DFT results

r2SCAN meta-GGA predicts that the (101) facet of Nb-Pd compound NbPd3 (Pmmn) has an electron work function of 4.78 eV.

r2SCAN meta-GGA gives the (103) facet of V-Mn-Fe compound V5Mn4Fe2 (I4/mmm) an electron work function of 3.80 eV.

r2SCAN meta-GGA predicts that the (101) facet of Sc-Zr-Ir compound ScZrIr2 (P4/mmm) has an electron work function of 3.75 eV.

r²SCAN+rVV10 predicts that the (0001) facet of silver platinum titanium selenide Ag2Pt3TiSe6 (P-3m1) has an electron work function of 4.77 eV.

r²SCAN+rVV10 predicts that the (331) facet of ordered RhIn0.5Al0.5 (Fm-3m) has an electron work function of 4.64 eV.

r2SCAN meta-GGA predicts that the (010) facet of Sc-Zr-Ni-Sn compound Sc3Zr2Ni5Sn5 (Imm2) (non-spin-polarized) has an electron work function of 3.86 eV.

DFT (PBEsol) predicts that the (10-13) facet of scandium niobium nitride ScNbN2 (P6_3/mmc) has an electron work function of 3.06 eV.

r2SCAN meta-GGA gives the (010) facet of hafnium molybdenum silicide Hf3Mo2Si4 (P2_12_12_1) an electron work function of 4.61 eV.

r2SCAN meta-GGA gives the (010) surface of Cr2RhO6 (Cmmm) an electron work function of 6.11 eV.

r2SCAN meta-GGA gives the (201) facet of Ba-Cu-Ag compound BaCu4Ag (Cmmm) an electron work function of 2.89 eV.

DFT (PBEsol) predicts that the (103) facet of lanthanum titanium tantalum nitride LaTi3TaN5 (Pmmn) has an electron work function of 2.87 eV.

r2SCAN meta-GGA predicts that the (111) surface of ZrCrSi (P4/nmm) has an electron work function of 4.40 eV.

r²SCAN+rVV10 predicts that the (010) facet of manganese tantalum nitride MnTaN2 (Cmcm) has an electron work function of 4.37 eV.

DFT-LDA predicts that the (101) surface of SrCa2Cu2ZnSi3 (Cmcm) has an electron work function of 3.66 eV.

r²SCAN+rVV10 predicts that the (021) surface of Na2Sr5Ca4Sn3O4 (Cmmm) has an electron work function of 2.38 eV.

r²SCAN+rVV10 predicts that the (001) facet of scandium nickel germanide Sc2NiGe6 (Cmce) (non-spin-polarized) has an electron work function of 4.88 eV.

Experiment gives V (Im-3m) a work function of 4.44 eV (contact potential). r2SCAN meta-GGA predicts that the (411) facet of body-centered cubic V has an electron work function of 3.81 eV.

r2SCAN meta-GGA gives the (10-10) facet of aluminum carbide Al2C (P6_3/mmc) an electron work function of 3.28 eV.

r²SCAN+rVV10 predicts that the (014) facet of copper magnesium zinc telluride CuMgZnTe3 (P-1) has an electron work function of 5.00 eV.

r2SCAN meta-GGA predicts that the (0001) facet of strontium scandium hafnium nitride SrScHf2N4 (R-3m) has an electron work function of 3.27 eV.

DFT (PBEsol) predicts that the (10-14) facet of Th2O2S (P-3m1) has an electron work function of 2.16 eV.

r2SCAN meta-GGA gives the (012) facet of Ta-Co-Ni compound TaCoNi2 (Pmmn) an electron work function of 4.76 eV.

r²SCAN+rVV10 predicts that the (0001) facet of aluminum chromium telluride Al7Cr3Te14 (P-3) has an electron work function of 4.83 eV.

r2SCAN meta-GGA gives the (101) facet of Hf3BN (Pnma) an electron work function of 3.66 eV.